DFT results

subsurface interstitial F under the Al/Ni-terminated NiAl(110) surface, the most weakly bound atom of an adsorbed layer of 5.7 F atoms/nm² (4 per cell), with the others left on the surface, most stable site up to 2.15 Å deep by r2SCAN+rVV10 on rescaled rev-vdW-DF2 geometries (remark: the same calculation in rev-vdW-DF2 missed its lab check on pure metals) => E_rel with respect to F_ads 1.89 eV
subsurface interstitial F under the Cu(100) surface, the most weakly bound atom of an adsorbed layer of 10.2 F atoms/nm² (6 per cell), with the others left on the surface, most stable site 2.15 to 4.3 Å deep by r2SCAN+rVV10 on rescaled rev-vdW-DF2 geometries (remark: the same calculation in rev-vdW-DF2 missed its lab check on pure metals; a host atom moved far off its site; metastable, as a structure with a displaced host atom lies lower) => E_rel with respect to F_ads 2.89 eV
interstitial F atom beneath the θ-CuAl2(001) surface with Al termination, F areal density 1.4 nm⁻², energetically preferred site between 2.15 and 5 Å deep by RPBE on rescaled rev-vdW-DF2 geometries (remark: the same calculation in rev-vdW-DF2 missed its lab check on pure metals; reference state: not fully relaxed) => E_rel with respect to F_ads 1.57 eV
interstitial fluorine just below the molybdenum (111) surface, weakest-bound F at 9.7 atoms/nm² (5/cell), most stable subsurface site at depth ≤ 2.15 Å, others still adsorbed by RPBE on rescaled rev-vdW-DF2 geometries (remark: the same calculation in rev-vdW-DF2 missed its lab check on pure metals; metastable, as a structure with another adatom moved lies lower) => E_rel with respect to F_ads 4.88 eV
subsurface F interstitial at the Si-terminated ZrSi2(021) surface, axes c < a < b, the most weakly bound atom of an adsorbed layer of 9.8 F atoms/nm² (6 per cell), with the others left on the surface, most stable site up to 2.58 Å deep by r2SCAN+rVV10 on rescaled rev-vdW-DF2 geometries (remark: the same calculation in rev-vdW-DF2 missed its lab check on pure metals; metastable, as a structure with a displaced host atom lies lower) => E_rel with respect to F_ads 2.78 eV